Calculated properties

triclinic aluminum orthovanadate (AlVO$_{4}$) in P$\bar{1}$, no. 2; DFT-r2SCAN; avg. on-site spring constant k of Al 303 N/m; avg. on-site spring constant k of V 812 N/m; avg. on-site spring constant k of O 291 N/m
orthorhombic Al$_{2}$Sr$_{5}$As$_{6}$ in Pbam, no. 55; r²SCAN+rVV10; avg. on-site spring constant k of Sr 78 N/m; avg. on-site spring constant k of Al 114 N/m; avg. on-site spring constant k of As 102 N/m
wurtzite zinc(II) sulfide; DFT-r2SCAN; avg. on-site spring constant k of Zn 112 N/m; avg. on-site spring constant k of S 157 N/m
tetragonal RhBa$_{2}$O$_{3}$F in P4/nmm, no. 129; DFT-r2SCAN; avg. on-site spring constant k of Ba 109 N/m; avg. on-site spring constant k of Rh 377 N/m; avg. on-site spring constant k of O 139 N/m; avg. on-site spring constant k of F 34 N/m
tetragonal Hf$_{2}$La$_{2}$O$_{5}$Te$_{2}$ in I4/mmm, no. 139; r²SCAN+rVV10; avg. on-site spring constant k of La 168 N/m; avg. on-site spring constant k of Hf 366 N/m; avg. on-site spring constant k of O 177 N/m; avg. on-site spring constant k of Te 103 N/m
ThGeO4 in I41/amd; DFT-r2SCAN; avg. on-site spring constant k of Th 302 N/m; avg. on-site spring constant k of Ge 574 N/m; avg. on-site spring constant k of O 223 N/m
triclinic Ir$_{2}$Bi$_{4}$O$_{11}$ in P$\bar{1}$, no. 2; DFT-r2SCAN; avg. on-site spring constant k of Bi 166 N/m; avg. on-site spring constant k of Ir 625 N/m; avg. on-site spring constant k of O 181 N/m
tetragonal InAsS$_{4}$ in I$\bar{4}$, no. 82; r²SCAN+rVV10; avg. on-site spring constant k of In 156 N/m; avg. on-site spring constant k of As 317 N/m; avg. on-site spring constant k of S 137 N/m
VP2O7 in P21; r²SCAN+U; avg. on-site spring constant k of V 410 N/m; avg. on-site spring constant k of P 971 N/m; avg. on-site spring constant k of O 369 N/m
cubic CrRb$_{2}$F$_{6}$ in Fm$\bar{3}$m, no. 225; r²SCAN+U; avg. on-site spring constant k of Rb 33 N/m; avg. on-site spring constant k of Cr 619 N/m; avg. on-site spring constant k of F 122 N/m
triclinic NbMnLaBaO$_{6}$ in P1, no. 1; r²SCAN+U; avg. on-site spring constant k of Ba 127 N/m; avg. on-site spring constant k of La 151 N/m; avg. on-site spring constant k of Mn 136 N/m; avg. on-site spring constant k of Nb 447 N/m; avg. on-site spring constant k of O 158 N/m
Sr3N2 in R-3; DFT-r2SCAN; avg. on-site spring constant k of Sr 99 N/m; avg. on-site spring constant k of N 81 N/m
monoclinic SnAg$_{2}$F$_{7}$ in C2/c, no. 15; DFT-r2SCAN; avg. on-site spring constant k of Ag 108 N/m; avg. on-site spring constant k of Sn 449 N/m; avg. on-site spring constant k of F 113 N/m
cubic ordered Na$_{1.5}$Li$_{1.5}$InF$_{6}$ in Ia$\bar{3}$d, no. 230; DFT-r2SCAN; avg. on-site spring constant k of Na 39 N/m; avg. on-site spring constant k of Li 89 N/m; avg. on-site spring constant k of In 376 N/m; avg. on-site spring constant k of F 106 N/m
cubic LuGG (Lu$_{3}$Ga$_{5}$O$_{12}$) in Ia$\bar{3}$d, no. 230; DFT-r2SCAN; avg. on-site spring constant k of Lu 208 N/m; avg. on-site spring constant k of Ga 345 N/m; avg. on-site spring constant k of O 230 N/m
orthorhombic CuBi$_{3}$SrS$_{6}$ in Pmc2$_{1}$, no. 26; DFT-r2SCAN; avg. on-site spring constant k of Sr 70 N/m; avg. on-site spring constant k of Bi 93 N/m; avg. on-site spring constant k of Cu 49 N/m; avg. on-site spring constant k of S 89 N/m
YF3 in P63/m; DFT-r2SCAN; avg. on-site spring constant k of Y 260 N/m; avg. on-site spring constant k of F 115 N/m
tetragonal Os$_{2}$ThSi$_{2}$ in I4/mmm, no. 139; DFT-r2SCAN; avg. on-site spring constant k of Th 108 N/m; avg. on-site spring constant k of Os 279 N/m; avg. on-site spring constant k of Si 220 N/m
trigonal RuCu$_{2}$Ba$_{3}$O$_{9}$ in P$\bar{3}$m1, no. 164; DFT-r2SCAN; avg. on-site spring constant k of Ba 118 N/m; avg. on-site spring constant k of Cu 170 N/m; avg. on-site spring constant k of Ru 461 N/m; avg. on-site spring constant k of O 113 N/m
diopside-type MgCaGe$_{2}$O$_{6}$; DFT-r2SCAN; avg. on-site spring constant k of Ca 123 N/m; avg. on-site spring constant k of Mg 163 N/m; avg. on-site spring constant k of Ge 592 N/m; avg. on-site spring constant k of O 263 N/m
monoclinic Ba$_{6}$Te$_{3}$Se$_{2}$S in C2/m, no. 12; r²SCAN+rVV10; avg. on-site spring constant k of Ba 63 N/m; avg. on-site spring constant k of Te 62 N/m; avg. on-site spring constant k of Se 55 N/m; avg. on-site spring constant k of S 47 N/m
rhombohedral WScF$_{6}$ in R$\bar{3}$, no. 148; r²SCAN+U; avg. on-site spring constant k of Sc 315 N/m; avg. on-site spring constant k of W 454 N/m; avg. on-site spring constant k of F 127 N/m
monoclinic Cu$_{3}$Se$_{2}$O$_{6}$Br$_{2}$ in C2/m, no. 12; r²SCAN+rVV10; avg. on-site spring constant k of Cu 197 N/m; avg. on-site spring constant k of Se 462 N/m; avg. on-site spring constant k of Br 58 N/m; avg. on-site spring constant k of O 245 N/m
BaCu8P4 in I4/m; DFT-r2SCAN; avg. on-site spring constant k of Ba 47 N/m; avg. on-site spring constant k of Cu 87 N/m; avg. on-site spring constant k of P 147 N/m
Ge3Sb2O9 in P63/m; r²SCAN+rVV10; avg. on-site spring constant k of Ge 594 N/m; avg. on-site spring constant k of Sb 305 N/m; avg. on-site spring constant k of O 271 N/m
FeHfSbO6 in P42nm; r²SCAN+U; avg. on-site spring constant k of Fe 221 N/m; avg. on-site spring constant k of Hf 348 N/m; avg. on-site spring constant k of Sb 559 N/m; avg. on-site spring constant k of O 227 N/m
orthorhombic TaRhSr$_{4}$O$_{8}$ in Cmmm, no. 65; DFT-r2SCAN; avg. on-site spring constant k of Sr 108 N/m; avg. on-site spring constant k of Rh 540 N/m; avg. on-site spring constant k of Ta 558 N/m; avg. on-site spring constant k of O 193 N/m
cubic holmium hydride oxide (HoHO) in F$\bar{4}$3m, no. 216; DFT-r2SCAN; avg. on-site spring constant k of Ho 227 N/m; avg. on-site spring constant k of O 162 N/m; avg. on-site spring constant k of H 76 N/m
triclinic lithium nickel fluorosulfate (LiNi(SO$_{4}$)F) in P$\bar{1}$, no. 2; r²SCAN+U; avg. on-site spring constant k of Li 61 N/m; avg. on-site spring constant k of Ni 214 N/m; avg. on-site spring constant k of S 1237 N/m; avg. on-site spring constant k of O 370 N/m; avg. on-site spring constant k of F 141 N/m
LiIn(CN2)2 in Pbcn; DFT-r2SCAN; avg. on-site spring constant k of Li 27 N/m; avg. on-site spring constant k of In 224 N/m; avg. on-site spring constant k of C 886 N/m; avg. on-site spring constant k of N 509 N/m
orthorhombic BaNaP$_{3}$O$_{9}$ in P2$_{1}$2$_{1}$2$_{1}$, no. 19; DFT-r2SCAN; avg. on-site spring constant k of Na 47 N/m; avg. on-site spring constant k of Ba 98 N/m; avg. on-site spring constant k of P 1029 N/m; avg. on-site spring constant k of O 376 N/m
triclinic GaSe$_{2}$ in P1, no. 1; r²SCAN+rVV10; avg. on-site spring constant k of Ga 152 N/m; avg. on-site spring constant k of Se 123 N/m